Computed values

With LDA, we obtain for a neutral Ge vacancy defect (VGe) (site 1 of 4) in Si3CGe2 [P3m1, no. 156] (supercell of 36 atoms) a total magnetic moment per cell of 0.000 Bohr magnetons and a maximum local spin moment of 0.000 Bohr magnetons.
Calculations on substitutional La on the Zr site (LaZr) in anatase-type zirconia (site fraction 1/18) with r²SCAN+D3(BJ)-ATM yield a total magnetic moment per cell of 1 Bohr magnetons and a maximum local spin moment of 0.119 Bohr magnetons.
Calculations on substitutional N on the O site (NO) (next to 1 Al, 1 La and 2 Y) in LaY2AlO6 [R3, no. 146] (doped with 16.7% nitrogen) with r²SCAN yield a total magnetic moment per cell of 1 Bohr magnetons.
Calculations on substitutional Fe on the Mo site (FeMo) in a sheet of molybdenum disulfide (site fraction 1/12) with PBE+U yield a total magnetic moment per cell of 2 Bohr magnetons and a maximum local spin moment of 2.518 Bohr magnetons.